DFT results

Formula & Space group & System & Theory & Remark & Result & expt. \\
\hline
triclinic ordered Sc$_{0.5}$In$_{0.5}$N & P$\bar{1}$, No. 2 & - & HSE06 & - & computed maximum gap around the Fermi energy 2.338 eV; computed HOMO-LUMO gap 2.338 eV & - \\
perovskite potassium trifluoronickelate & - & - & HSEsol & - & computed maximum gap around the Fermi energy 5.962 eV; computed HOMO-LUMO gap 5.962 eV; largest on-site spin moment 1.737 Bohr magnetons & band gap 6.2 eV (cubic perovskite, approximate value), ordered moment 2.2 μB (cubic, for Ni, 4.2 K) \\
tetragonal ordered Sc$_{0.8}$In$_{0.2}$N & I4/m, No. 87 & - & PBEsol & - & computed maximum gap around the Fermi energy 0.896 eV; computed HOMO-LUMO gap 0.896 eV & - \\
perovskite barium metastannate & - & - & r2SCAN & - & computed maximum gap around the Fermi energy 1.547 eV; computed HOMO-LUMO gap 1.547 eV & band gap 3.1 eV (perovskite) \\
monoclinic ordered Si$_{0.5}$Ge$_{2.5}$N$_4$ & Pm, No. 6 & - & PBE & - & computed maximum gap around the Fermi energy 2.552 eV; computed HOMO-LUMO gap 2.552 eV & - \\
SbSeI & Pnma & neutral F interstitial, 24-atom cell & r²SCAN+rVV10 & - & computed maximum gap around the Fermi energy 0.896 eV; computed HOMO-LUMO gap 0.000 eV & undoped SbSeI (Pnma): band gap 1.7 eV (single crystal, indirect) \\
hexagonal silicon(IV) oxide & P6$_3$22, No. 182 & neutral V$_{O}$ center (site 1 of 2), 36 atoms/cell & PBEsol & - & computed maximum gap around the Fermi energy 5.277 eV; computed HOMO-LUMO gap 5.277 eV & undoped SiO2 (quartz, P3121): band gap 9.0 eV (approximate) \\
GST-124 & - & neutral V$_{Sb}$ center (site 2 of 2) in a sheet, 28 atoms/cell & PBEsol & doubtful: the moment doesn't fit the electron count, so bands are partly filled on this k-mesh & computed maximum gap around the Fermi energy 0.521 eV; computed HOMO-LUMO gap 0.000 eV & - \\
trigonal ordered GaP$_{0.5}$As$_{0.5}$ & P3m1, No. 156 & - & HSE06@PBE & - & computed maximum gap around the Fermi energy 1.560 eV; computed HOMO-LUMO gap 1.560 eV & GaP0.5As0.5 (alloy, F-43m): band gap 2.05 eV \\
rhombohedral ordered Cd$_{0.4}$Hg$_{0.2}$Zn$_{0.4}$S & R3m, No. 160 & - & r2SCAN & - & computed maximum gap around the Fermi energy 1.053 eV; computed HOMO-LUMO gap 1.053 eV & - \\
orthorhombic SrB$_4$S$_7$ & Pmn2$_1$, No. 31 & As$_{S}$ center (site 4 of 4), x_As = 3.57% & PBEsol & - & computed maximum gap around the Fermi energy 1.115 eV; computed HOMO-LUMO gap 0.512 eV & - \\
monoclinic ordered Si$_{2.5}$Ge$_{0.5}$N$_4$ & Pm, No. 6 & - & HSE06 & - & computed maximum gap around the Fermi energy 5.628 eV; computed HOMO-LUMO gap 5.628 eV & - \\